At the RPBE level, Sn substituting for Mo at the (112)[1-10] symmetric tilt grain boundary in C11b MoSi2 (one solute atom per 0.82 nm²) (remark: not checked against measurements) shows a minimum segregation energy over all sites, relative to a substitutional site in bulk MoSi2 (negative if bound) of -2.13 eV.

At the HSE06 on r2SCAN geometries level, an O atom (bonded to 1 In, 1 Ga and 2 Zn at 1.95 to 2.10 Å) in a-In–Ga–Zn–O with cation ratio In:Ga:Zn = 2:1:2 (defect-free, quenched sample 7) (remark: such values missed their lab check; a learned potential made the glass) shows a ¹⁷O C_Q of 2.54 MHz.

At the hybrid DFT (HSE06) level, a pair made of Cl incorporated on the O sublattice and Hf incorporated on the Zr sublattice (ClO–HfZr) in monoclinic zirconium(IV) oxide (#14) (charge 0, spin 1/2, on the O site with 3 Zr at a mean 2.09 Å, about C1 symmetry, nucleus: Zr with 7 O at 2.06 to 2.30 Å, 3.3 Å from the atom with the most spin) (remark: hardly checked against measurements for such a metal; much of the isotropic part may be the PAW potential's error; the isotropic part is numerically unsure by about 3 MHz; the orbital term is left out, and may be large; the isotropic part lacks core polarization) shows a smallest-magnitude principal value of the ⁹¹Zr hyperfine tensor of 3.16 MHz, an intermediate-magnitude principal value of the ⁹¹Zr hyperfine tensor of 4.73 MHz and a largest-magnitude principal value of the ⁹¹Zr hyperfine tensor of 5.64 MHz.

According to DFT (r2SCAN), a pair made of Y incorporated on the Al sublattice and an O interstitial (Y_Al–O_i) in α-aluminum(III) oxide (in its lowest form at each charge) (remark: one charge would lose its carrier to a band; not checked against measurements) has a (2+/1+) charge transition level above the VBM of -0.36 eV, a pressure derivative of the (+2/+1) level position above the valence-band maximum of -15 meV/GPa and a pressure coefficient of the (+2/+1) transition level relative to the conduction band, as depth below the CBM of 65 meV/GPa.